Computed values

[GGA-PBEsol] SrCa₂Ga (P4/mmm, tetragonal) (remark: without LO-TO splitting): top zone-centre optical mode = 162 1/cm
[GGA-PBEsol] La₃Rh₉B₂Ge (P3̄m1, trigonal), C atom occupying a B lattice site, doped with 25% carbon: average DOS within approximately ±0.4 eV of the Fermi level = 0.506 states/eV per atom
[HISS] TaW3S2Se6 (Pm), neutral Se-on-W antisite (site 2 of 3), 24-atom cell: average DOS within approximately ±0.4 eV of the Fermi level = 0.092 states/eV per atom
[PET-OMat-S (machine-learned potential)] IrCoGa₂ (P4/mmm, tetragonal): arithmetic mean of the Voigt and Reuss shear moduli = 70.85 GPa, polycrystalline Young's modulus (Hill) = 188.8 GPa, elastic stiffness c11 = 272.2 GPa, elastic stiffness c12 = 149.1 GPa, elastic stiffness c13 = 143.7 GPa, elastic stiffness c33 = 273.4 GPa